Q: What does r²SCAN+SOC give for rhombohedral CoRh4Si2 (R-3m, #166) (↑↑↓)?
A: The net magnetic moment is 0.1 μB per atom.

Q: What does v2-sregTM give for SmFe2C2 (I4/mmm) (+3% biaxial strain in the (100) plane)?
A: The net magnetic moment is 1.0 μB per atom.

Q: What does TPSS give for MoCo (Pm-3m) (remark: not the ground state)?
A: The net magnetic moment is 1.1 μB per atom.

Task: estimate the DFT (r2SCAN) result for cubic MnS4Zr2 (Fd-3m, #227) (alternating spin-up and spin-down (001) planes).
Answer: net magnetic moment 0.0 μB per atom

Q: What does TASK give for Ca4Co3Ir3Pb2 (R-3m) (+1% biaxial strain in the (0001) plane)?
A: The net magnetic moment is 0.4 μB per atom.

Task: estimate the DFT-PBEsol result for MgNbFe2 (Fm-3m).
Answer: net magnetic moment 0.2 μB per atom

Q: What does DFT (r2SCAN) give for tetragonal Mn3Nb2Ti (P4/mmm, #123) (+3.6% [001] uniaxial strain)?
A: The net magnetic moment is 0.1 μB per atom.

Q: What does DFT-PBEsol give for rhombohedral AgCo3Ru3 (R3m, #160) (lattice fixed to that of Ru3CuCo3)?
A: The net magnetic moment is 0.5 μB per atom.

Task: estimate the DFT (r2SCAN) result for triclinic C12H12Cl4CuN2 (P-1, #2).
Answer: net magnetic moment 0.0 μB per atom

Task: estimate the DFT-PBEsol result for CrPd6Au2 (C2/m) (remark: not the ground state).
Answer: net magnetic moment 0.4 μB per atom

Q: What does B1WC give for trigonal AgF6Ru (P-31c, #163) (at p = 10 GPa)?
A: The net magnetic moment is 0.4 μB per atom.

Task: estimate the OFR2 result for monoclinic F2MnS6 (C2/m, #12) (-3.6% equibiaxial strain in (010)).
Answer: net magnetic moment 0.6 μB per atom

Task: estimate the r²SCANh result for Gd3SbO7 (Cmcm).
Answer: net magnetic moment 1.9 μB per atom

Q: What does DFT (r2SCAN) give for tetragonal Al2CoCuRh2Ti2 (P-4m2, #115)?
A: The net magnetic moment is 0.2 μB per atom.

Q: What does hybrid DFT (HSE06) give for monoclinic MgMnO8W2 (P2, #3) (120° spiral spin structure)?
A: The net magnetic moment is 0.0 μB per atom.

Task: estimate the DFT-PBEsol result for monoclinic CoS5U2 (C2/c, #15) (+1.5% equibiaxial strain in (001)).
Answer: net magnetic moment 0.6 μB per atom